Computed values

Crystal; Case; Method; Density of states within about 0.2 eV of the Fermi level [states/eV per atom]
In₂GaSe₄; 2D sheet, bilayer, parallel stacking, Se over Se; rev-vdW-DF2; 0.440
NbNI; 2D sheet, bilayer, 180° twist, I on top of N; rev-vdW-DF2; 0.549